ZrPtS3Se (space group P3m1) by HSE06+D3 → cell parameter a 3.629 Å, lattice constant c 11.39 Å
wolframite-type GaTaO4 (space group P2/c), Se substituting for Ga, 1 in 4 by DFT (r2SCAN) → cell parameter a 4.674 Å, lattice parameter b 5.701 Å, lattice constant c 5.016 Å, ⟨d⟩ from the doped site to its 6 NNs 2.194 Å, change in cell volume per atom 5.032 %
monoclinic RuSeTe (space group P2$_1$/c, No. 14) by DFT (r2SCAN) → cell parameter a 6.434 Å, lattice parameter b 6.222 Å, lattice constant c 6.443 Å
cubic Nb$_3$Te (space group Pm$\bar{3}$n, No. 223), substitutional sodium impurity at the niobium site, substitution level 1/24 by DFT (r2SCAN) → cell parameter a 5.279 Å, ⟨d⟩ from the doped site to its 14 NNs 3.092 Å, change in cell volume per atom 0.630 %
trigonal HfV$_8$W$_3$ (space group P3m1, No. 156) by DFT (r2SCAN) → cell parameter a 4.995 Å, lattice constant c 8.071 Å
orthorhombic cadmium(II) telluride (CdTe) (space group Pnma, No. 62) by hybrid DFT (HSE06) → cell parameter a 7.521 Å, lattice parameter b 4.814 Å, lattice constant c 8.045 Å, crystal density 5.474 g/cm³, ⟨d$_{NN}$⟩ 2.814 Å, shortest nearest-neighbor distance 2.814 Å [observed: CdTe (cubic, F-43m): density = 5.86 g/cm³]
gadolinium tritelluride (GdTe$_3$), sheet by DFT (PBEsol) → cell parameter a 4.292 Å, thickness between the outermost atoms 9.049 Å
monoclinic I$_2$SSb$_2$Se (space group Pm, No. 6) by rVV10 → cell parameter a 6.470 Å, lattice parameter b 4.177 Å, lattice constant c 7.591 Å